r²SCAN predicts that Ni2Pd [Fd-3m] has a plasma frequency of 4.74 eV, a rms Fermi velocity of 2.89 ×10⁵ m/s, a resistivity times mean free path of 9.02 ×10⁻¹⁶ Ω m² and a spin polarisation of current of 36 %.

r²SCAN predicts that AlY₃ [Pm3̄m] has a plasma frequency of 3.00 eV, a rms Fermi velocity of 3.45 ×10⁵ m/s, a resistivity times mean free path of 20.8 ×10⁻¹⁶ Ω m² and a spin polarisation of current of 6 %.

r²SCAN gives In₅HfSc₄ [P4/mmm] a plasma frequency of 3.56 eV, a rms Fermi velocity of 4.51 ×10⁵ m/s, a resistivity times mean free path of 19.1 ×10⁻¹⁶ Ω m², a lowest plasma frequency of 2.22 eV, a highest plasma frequency of 4.07 eV and a resistivity times mean free path along best axis of 14.9 ×10⁻¹⁶ Ω m².

r²SCAN predicts that Li8CdTl3 [Cm] has a plasma frequency of 5.09 eV, a rms Fermi velocity of 7.69 ×10⁵ m/s, a resistivity times mean free path of 15.5 ×10⁻¹⁶ Ω m², a lowest plasma frequency of 4.32 eV, a highest plasma frequency of 5.86 eV and a resistivity times mean free path along best axis of 12.3 ×10⁻¹⁶ Ω m².

r²SCAN gives Ta₂TiGe₂ [P4/mbm] a plasma frequency of 2.44 eV, a rms Fermi velocity of 3.78 ×10⁵ m/s, a resistivity times mean free path of 33.9 ×10⁻¹⁶ Ω m², a lowest plasma frequency of 2.36 eV, a highest plasma frequency of 2.60 eV and a resistivity times mean free path along best axis of 29.8 ×10⁻¹⁶ Ω m².

r²SCAN gives NiMnSb₂ [P3̄m1] a plasma frequency of 4.37 eV, a rms Fermi velocity of 5.02 ×10⁵ m/s, a resistivity times mean free path of 14.1 ×10⁻¹⁶ Ω m², a lowest plasma frequency of 3.87 eV, a highest plasma frequency of 4.60 eV and a resistivity times mean free path along best axis of 13.0 ×10⁻¹⁶ Ω m².

r²SCAN+U gives TaTi₂Ba₃O₉ [P3̄m1] a plasma frequency of 1.68 eV, a rms Fermi velocity of 3.26 ×10⁵ m/s, a resistivity times mean free path of 59.4 ×10⁻¹⁶ Ω m², a lowest plasma frequency of 1.47 eV, a highest plasma frequency of 1.77 eV and a resistivity times mean free path along best axis of 54.5 ×10⁻¹⁶ Ω m².

r²SCAN predicts that La3ScAu2 [Ibam] has a plasma frequency of 2.68 eV, a rms Fermi velocity of 2.87 ×10⁵ m/s, a resistivity times mean free path of 20.6 ×10⁻¹⁶ Ω m², a lowest plasma frequency of 2.26 eV, a highest plasma frequency of 2.96 eV and a resistivity times mean free path along best axis of 17.7 ×10⁻¹⁶ Ω m².

r²SCAN gives BiIn₄Au₃Ba₂ [P4̄m2] a plasma frequency of 3.26 eV, a rms Fermi velocity of 5.44 ×10⁵ m/s, a resistivity times mean free path of 26.9 ×10⁻¹⁶ Ω m², a lowest plasma frequency of 1.82 eV, a highest plasma frequency of 3.78 eV and a resistivity times mean free path along best axis of 20.5 ×10⁻¹⁶ Ω m².

r²SCAN gives Ga₂In₄Ba [Cmmm] a plasma frequency of 5.32 eV, a rms Fermi velocity of 8.42 ×10⁵ m/s, a resistivity times mean free path of 15.9 ×10⁻¹⁶ Ω m², a lowest plasma frequency of 4.91 eV, a highest plasma frequency of 5.74 eV and a resistivity times mean free path along best axis of 14.4 ×10⁻¹⁶ Ω m².

r²SCAN gives CuNi₂Ba [R3̄m] a plasma frequency of 4.36 eV, a rms Fermi velocity of 4.99 ×10⁵ m/s, a resistivity times mean free path of 13.5 ×10⁻¹⁶ Ω m², a lowest plasma frequency of 2.04 eV, a highest plasma frequency of 5.14 eV and a resistivity times mean free path along best axis of 9.71 ×10⁻¹⁶ Ω m².

r²SCAN gives Sr3Pd2Cu4 [C2/m] a plasma frequency of 4.65 eV, a rms Fermi velocity of 7.17 ×10⁵ m/s, a resistivity times mean free path of 16.9 ×10⁻¹⁶ Ω m², a lowest plasma frequency of 3.67 eV, a highest plasma frequency of 5.11 eV and a resistivity times mean free path along best axis of 13.7 ×10⁻¹⁶ Ω m².

r²SCAN gives Pd₁₄FeTi [P4/mmm] a plasma frequency of 4.16 eV, a rms Fermi velocity of 3.44 ×10⁵ m/s, a resistivity times mean free path of 12.0 ×10⁻¹⁶ Ω m², a lowest plasma frequency of 3.76 eV, a highest plasma frequency of 4.35 eV and a resistivity times mean free path along best axis of 11.2 ×10⁻¹⁶ Ω m².

r²SCAN gives Rh₂Mg₂Y [P4/mbm] a plasma frequency of 3.79 eV, a rms Fermi velocity of 5.71 ×10⁵ m/s, a resistivity times mean free path of 20.3 ×10⁻¹⁶ Ω m², a lowest plasma frequency of 3.18 eV, a highest plasma frequency of 4.78 eV and a resistivity times mean free path along best axis of 12.9 ×10⁻¹⁶ Ω m².

r²SCAN predicts that Hf2Pd2Au [Cmcm] has a plasma frequency of 3.50 eV, a rms Fermi velocity of 4.09 ×10⁵ m/s, a resistivity times mean free path of 18.0 ×10⁻¹⁶ Ω m², a lowest plasma frequency of 3.46 eV, a highest plasma frequency of 3.54 eV and a resistivity times mean free path along best axis of 16.2 ×10⁻¹⁶ Ω m².

r²SCAN gives Pr₂B₅ [C2/c] a plasma frequency of 1.98 eV, a rms Fermi velocity of 2.78 ×10⁵ m/s, a resistivity times mean free path of 38.3 ×10⁻¹⁶ Ω m², a lowest plasma frequency of 1.69 eV, a highest plasma frequency of 2.39 eV and a resistivity times mean free path along best axis of 27.5 ×10⁻¹⁶ Ω m².